Calculated properties

Crystal	Space group	System	Method	Remark	Result
wurtzite AlN doped with 41.7% Sc on the cation sites, with the dopants aligned in continuous columns along the c axis	-	Al28Sc20N48 cell relaxed to zero stress, spatially uniform P reversal passing through the layered hexagonal configuration	DFT-PBEsol	-	Psp (half the switching charge along c) 97.4 μC/cm2
N atom transfer from adsorbed HCN to the Si-terminated C54-TiSi2(111) surface, leaving CH*	-	-	r2SCAN+rVV10//rev-vdW-DF2	not checked against measurements	ΔE of reaction with adsorbates at infinite separation -0.93 eV
the aqueous reaction H3PO4 + SiCl(OH)2(NHSiH3) → SiH3(NH2) + SiCl(OH)2(OP(O)(OH)2)	-	undissociated molecules at 1 mol/L in pure water, no explicit solvent	ωB97M-V/SMD//B3LYP-D4	checked against only a few measurements	free-energy change ΔG from reactants to products at 25 °C -20.3 kJ mol⁻¹; electronic energy of reaction -23.3 kJ mol⁻¹
gas-phase reaction Al(CH3O)(CH3)2 → Al(CH3O)(CH3) + CH3	-	-	CCSD(T)//PBE0-D3(BJ)	not checked against measurements	enthalpy of reaction at 298 K 344.8 kJ mol⁻¹
gas-phase ion-pair formation e⁻ + TiCp(OMe) → TiCp⁺ + OCH3⁻ + e⁻	-	-	PBE0-D3(BJ)//ωB97X-D3(BJ)	not checked against measurements	thermochemical threshold at 0 K 8.96 eV
reaction Ru(chd)(CO)3* → Ru(CO)3* + chd* on Ru(0001) precovered with 7.5 NH per nm²	-	1.59 nm² cell, chd: 1,3-cyclohexadiene	harmonic transition-state theory on optB88-vdW//rev-vdW-DF2	the same calculation in rev-vdW-DF2 missed its lab check on clean surfaces' barriers; only an estimate, as no saddle converged; may be too fast, as any rise to the separated fragments isn't counted	log10 of the forward rate constant in s⁻¹ at 200 °C -2.2; log10 of the forward rate constant in s⁻¹ at 300 °C 0.9; log10 of the forward rate constant in s⁻¹ at 400 °C 3.1; log₁₀ of the reaction probability per gas-surface collision at 300 °C, without blocking by the layer 0.0
the gas-phase dissociative electron attachment e⁻ + Ru(CO)4(NCMe) → Ru(CO)3(NCMe)⁻ + CO	-	NCMe: acetonitrile	r2SCAN-D4//ωB97X-D3(BJ)	not checked against measurements	thermochemical threshold at 0 K 0.31 eV
elementary step *CH3C → *CH2C + *H over Sc/Si-terminated ScSi(010) (lattice parameters ordered c < a < b)	-	-	RPBE//rev-vdW-DF2	-	activation energy (Ea) relative to the adsorbed reactant state 0.87 eV
BaPt2Ga2	#14	r²SCAN geometry, b < c < a setting	r2SCAN with spin–orbit coupling	-	resistivity scaling figure of merit ρλ (constant-λ approximation, from orientation-averaged σ) 36.5 ×10⁻¹⁶ Ω m²
dissociative electron attachment to gas-phase GaHFCl yielding Cl⁻ and GaHF	-	-	PBE0-D3(BJ)//ωB97X-D3(BJ)	not checked against measurements	thermochemical threshold at 0 K 0.76 eV
Cl–Cu pair (neutral atoms, isolated)	-	lowest-energy electronic solution found, head-on encounter, energy as ECM	scalar-relativistic CCSD(T)	not checked against measurements	distance of closest approach at 1000 eV 0.491 Å; distance of closest approach at 3000 eV 0.3276 Å
amorphous SiO2 surface bearing 4.1 OH groups per nm²	-	reaction O-H* + MoO2Cl2 → O-MoO2Cl* + HCl at a full inhibitor layer of butyl(dimethylamino)dimethylsilane (bound by SiMe2(nBu)(NMe2) + H* → SiC6H15* + C2H7N; 2.1 per nm²), 1.45 nm² surface unit cell, gas-phase pressure of 10 Pa	transition-state theory on r2SCAN+rVV10	not checked against measurements; one patch of a glass that a learned potential made; the slab has a lower form; with estimated vibrations	common logarithm of the net per-site reaction rate in s⁻¹ at 250 °C, competition from other reactions ignored -4.3; common logarithm of the net per-site reaction rate in s⁻¹ at 400 °C, competition from other reactions ignored -3.4; common logarithm of the net per-site reaction rate in s⁻¹ at 550 °C, competition from other reactions ignored -2.8
gaseous hydrogen cyanide (HCN)	-	C atom (bonded to H and N), isolated gas-phase molecule	r2SCAN+rVV10	-	bonded C–H distance 1.07 Å; bonded C–N distance 1.15 Å
dissociative electron attachment to gas-phase WCl3Br2 yielding WCl3Br⁻ + Br	-	-	ωB97M-V//ωB97X-D3(BJ)	not checked against measurements; far from the other functionals	thermochemical threshold at 0 K -0.45 eV
Σ25 (430)[001] symmetric tilt grain boundary in CsCl-type RuAl	-	-	DFT (r2SCAN)	not checked against measurements; may depend on the cell's size	separation work 3.68 J m-2
a-In–Ga–Zn–O with cation ratio In:Ga:Zn = 1:3:2	-	Zn atom (bonded to 5 O; 2.45 Å from the defect) at interstitial H (charge -1; as a hydroxyl; nearest metals Zn at 2.4 Å, In at 2.7 Å, In at 2.8 Å, Ga at 2.8 Å and Ga at 3.0 Å)	DFT (r2SCAN)	such values missed their lab check; a learned potential made the glass; it may ionize in a larger cell; metals trap two of the electrons, and in HSE06 such forms are almost never as stable as charge +1	QCC C_Q for Zn-67 -17.3 MHz; electric-field-gradient (EFG) asymmetry η 0.34
lanthanum and aluminum co-doped monoclinic HfO2 (P21/c) on 3.12% and 3.12% of cation sites respectively, with 1.56% of O sites vacant for charge compensation	-	relaxed lattice parameters and positions (zero stress), one Hf30LaAlO63 SQS, no configurational averaging	DFT-PBEsol	not checked against measurements	one third of the trace of the optical dielectric tensor 4.91
m-HfO2	-	ruthenium-on-hafnium substitution, charge 0, spin 1, about C1 symmetry, nucleus: O with 3 Hf at 2.15 to 2.28 Å and 1 Ru at 2.19 Å, 2.19 Å from the atom with the most spin	hybrid DFT (HSE06)	-	spin-up minus spin-down p occupation in the atom's PAW sphere 0.013 electrons
third intermediate in the aqueous cleavage of the Si-O bond of SiH2(OH)-OSiH3 (a cluster model of hydrogen silsesquioxane) by HF with H3O⁺	-	3 further explicit waters, etchant at 1 mol/L, its parts already together, associative path; at this point: adduct	B3LYP-D4/C-PCM	-	silicon–oxygen separation along the bond to the leaving group 2.084 Å; length of the new Si-F bond 1.680 Å; bond angle between the newly attached and departing groups 179 °
single Cu adatom on 1 ML pseudomorphic Cu/Rh(111)	-	-	r2SCAN+rVV10	this method missed its lab check on metal adatoms; the slab's magnetism may be an artefact; the added element's arrangement is assumed	atomic adsorption energy with respect to the isolated atom (negative means binding) -3.357 eV
amorphous In-Ga-Zn oxide (In:Ga:Zn = 3:1:1)	-	-	HISS	a learned potential made the glass; larger cells give narrower gaps	calculated band gap with tail states 3.12 eV
amorphous Si4O5N2	-	one CO molecule, at one cell's bottleneck, in a ring of 8 Si, 3 N and 5 O atoms, centred 1.92 Å from the nearest atom of the undisturbed glass, closest contact C to O 2.34 Å	transition-state theory on r2SCAN+rVV10	not checked against measurements; a learned potential made the glass; for the intact gas, which may also react with the glass; uncertain by an order of magnitude or more; a real film may be far more permeable	log10 permeability coefficient (mol m⁻¹ s⁻¹ Pa⁻¹) for that cell at 25 °C, dilute gas -32.9; log10 permeability coefficient (mol m⁻¹ s⁻¹ Pa⁻¹) for that cell at 200 °C, dilute gas -26.5; log10 permeability coefficient (mol m⁻¹ s⁻¹ Pa⁻¹) for that cell at 400 °C, dilute gas -23.2; log10 permeability coefficient (mol m⁻¹ s⁻¹ Pa⁻¹) for that cell at 900 °C, dilute gas -19.7
AlN:Be,Hf (16.7 and 16.7 cat%, respectively), layered hexagonal structure with the layers fixed flat	-	relaxed lattice parameters and positions (zero stress), one Al32Be8Hf8N48 SQS, no configurational averaging	r2SCAN+rVV10	-	effective coordination of Al atoms 4.3; mean Al bond length 1.936 Å; effective coordination of Be atoms 3.1; mean Be bond length 1.806 Å; effective coordination of Hf atoms 4.7; mean Hf bond length 2.070 Å
gaseous ZrCl(OMe)2	-	name: chlorodimethoxozirconium	ωB97M-V without VV10//ωB97X-D3(BJ)	-	molecular dipole moment 3.54 D
the aqueous equilibrium [Cu(H2O)4]⁺ + C3H6NO3⁻ ⇌ [Cu(C3H6NO3)(H2O)2] + 2 H2O	-	ligand, in any protonation state: L-serinate	r2SCAN-D4/SMD//B3LYP-D4 with 12 explicit outer waters	the same calculation in ωB97M-V/SMD missed its lab check; the method's mean absolute error on like measurements is 1.9 log units	log K for binding at 25 °C 6.9
aqueous-phase Si–Cl scission of SiCl(OH)2-Cl by the HF2⁻ ion	-	with 3 extra explicit water molecules and 1 M etchant, via an associative route	r2SCAN-D4/SMD//B3LYP-D4	this method missed its lab check	ΔGRC relative to isolated reactants (T = 25 °C) -6.2 kJ mol⁻¹; ΔG of TS1 for Si-F bond formation at 25 °C with respect to the separate reactants 26.2 kJ mol⁻¹; ΔG of the adduct intermediate with respect to the separate reactants at 25 °C -22.5 kJ mol⁻¹; relative free energy of TS2 at 25 °C (Si-Cl cleavage, separated reactants taken as zero) -18.3 kJ mol⁻¹; ΔGPC relative to isolated reactants (T = 25 °C) -81.8 kJ mol⁻¹
N vacancy close to the Si(111)/Si3N4 interface	-	3.6 Å from interface 2 in a-Si3N4, coordinated by 3 Si	hybrid DFT (HSE06)	one site in one model; a metastable level; the glass itself may hold the carrier; the carrier is trapped on other atoms nearby; not converged with the cell's size; this method missed its lab check; includes rebonding	configuration-coordinate difference ΔQ between the +3 and +2 charge states 5.1 amu^½ Å
a-In–Ga–Zn–O with cation ratio In:Ga:Zn = 1:1:2	-	Zn atom (bonded to 3 O and 1 H; to 4 O without the defect; 1.84 Å from the defect) at an O vacancy holding two H (charge 0; as two H on metals; the missing O was bonded to 2 In and 2 Zn; nearest metals Zn at 2.1 Å, Zn at 2.2 Å, In at 2.2 Å, In at 2.5 Å and Zn at 3.5 Å)	DFT (r2SCAN)	such values missed their lab check; a learned potential made the glass	QCC C_Q for Zn-67 35.2 MHz; electric-field-gradient (EFG) asymmetry η 0.77
the reaction Ta(CH3O)5* → Ta(CH3O)4* + CH3O* on Al-terminated Al3Ta(110) precovered with 17.2 Al per nm²	-	1.86 nm² cell	RPBE//rev-vdW-DF2	the barrier may be too high, as the path starts above the reactants' lowest state	activation energy (Ea) relative to the adsorbed reactant state 1.13 eV; apparent activation energy relative to the gas-phase reactant 0.99 eV
an O vacancy with added 2 H near the interface of amorphous SiO2 on amorphous InGaZnO4	-	0.7 Å into the amorphous InGaZnO4 from interface 2	hybrid DFT (HSE06)	one site in one model; one charge is only metastable; this method missed its lab check	(+2/0) charge transition level above the a-InGaZnO4 VBM 3.12 eV
gas-phase dissociative ionization e⁻ + AuMe(C2H4) → AuMe + C2H4⁺ + 2 e⁻	-	-	CCSD(T)//ωB97X-D3(BJ)	not checked against measurements	thermochemical threshold at 0 K 11.61 eV
gas-phase reaction TiCp2Me2 + H2 → TiCp2HMe + CH4	-	-	PBE0-D3(BJ)//ωB97M-V	not checked against measurements	one-step activation enthalpy at 298 K relative to the separated reactants 81.2 kJ mol⁻¹